First-principles data

- AgZnGa in C2/m: r2SCAN CIELAB lightness 89, color coordinate a* 0.00, yellowness (b*) 2, CIELAB chroma 2
- Ni$_{3}$Ge$_{2}$ in Pnma: r2SCAN CIELAB lightness 77, color coordinate a* 2, yellowness (b*) 10, CIELAB chroma 10
- Zr$_{3}$Ru$_{4}$Sb in R$\bar{3}$m: r2SCAN CIELAB lightness 77, color coordinate a* -1, yellowness (b*) -2, CIELAB chroma 2
- RhBiP in P2$_{1}$/c: r2SCAN CIELAB lightness 78, color coordinate a* -1, yellowness (b*) -1, CIELAB chroma 2
- AuSn$_{3}$Te$_{2}$ in I4/mmm: r²SCAN+rVV10 CIELAB lightness 87, color coordinate a* -2, yellowness (b*) -2, CIELAB chroma 3
- Ca$_{5}$ScAu$_{6}$ in Cmmm: r2SCAN CIELAB lightness 72, color coordinate a* 15, yellowness (b*) -2, CIELAB chroma 15
- SrAu$_{4}$Sn$_{12}$ in Im$\bar{3}$: r2SCAN CIELAB lightness 86, color coordinate a* 1, yellowness (b*) 2, CIELAB chroma 2
- La$_{2}$Ga$_{6}$Al in P$\bar{3}$m1: r2SCAN CIELAB lightness 84, color coordinate a* -1, yellowness (b*) 1, CIELAB chroma 2
- Ba$_{2}$BiGaO$_{6}$ in Fm$\bar{3}$m: r2SCAN CIELAB lightness 46, color coordinate a* 0.00, yellowness (b*) 0.00, CIELAB chroma 0.00
- Ni4PdPt in Pmmm: r2SCAN CIELAB lightness 87, color coordinate a* 0.00, yellowness (b*) 2, CIELAB chroma 2
- Ag$_{2}$Zn$_{5}$Ga in I4mm: r2SCAN CIELAB lightness 91, color coordinate a* 2, yellowness (b*) 0.00, CIELAB chroma 2
- ScMg$_{2}$CBi in P4/mmm: r2SCAN CIELAB lightness 77, color coordinate a* -2, yellowness (b*) 0.00, CIELAB chroma 2
- La$_{8}$Ag$_{2}$Au in C2/m: r2SCAN CIELAB lightness 86, color coordinate a* -1, yellowness (b*) 5, CIELAB chroma 5
- Mn$_{6}$FeIr in P4/mmm: r2SCAN CIELAB lightness 81, color coordinate a* 0.00, yellowness (b*) 2, CIELAB chroma 2
- BaZrSe$_{3}$ in C222$_{1}$: r²SCAN+rVV10 CIELAB lightness 63, color coordinate a* -4, yellowness (b*) -2, CIELAB chroma 5
- NdCdTl in P63/mmc: r2SCAN CIELAB lightness 76, color coordinate a* 0.00, yellowness (b*) 0.00, CIELAB chroma 0.00
- ScRuPtAl in Pmmm: r2SCAN CIELAB lightness 79, color coordinate a* 0.00, yellowness (b*) 10, CIELAB chroma 10
- Ca$_{2}$PdSn$_{8}$ in P4/mmm: r2SCAN CIELAB lightness 90, color coordinate a* -1, yellowness (b*) 4, CIELAB chroma 4
- Pd$_{3}$Sn$_{2}$S$_{2}$ in I2$_{1}$3: r2SCAN CIELAB lightness 72, color coordinate a* 6, yellowness (b*) 0.00, CIELAB chroma 6
- Pd$_{5}$GeAs in P4/mmm: r2SCAN CIELAB lightness 84, color coordinate a* -1, yellowness (b*) 8, CIELAB chroma 8
- Sc$_{2}$Rh$_{5}$P$_{2}$ in P4/mmm: r2SCAN CIELAB lightness 80, color coordinate a* 5, yellowness (b*) 1, CIELAB chroma 5
- HfCu$_{4}$Zn$_{5}$ in P4/mmm: r2SCAN CIELAB lightness 84, color coordinate a* 9, yellowness (b*) 22, CIELAB chroma 24
- MgZn2-type ScFe$_{2}$: r2SCAN CIELAB lightness 80, color coordinate a* 0.00, yellowness (b*) 4, CIELAB chroma 4
- Pd$_{4}$SnSb in C2/m: r2SCAN CIELAB lightness 78, color coordinate a* 3, yellowness (b*) 5, CIELAB chroma 5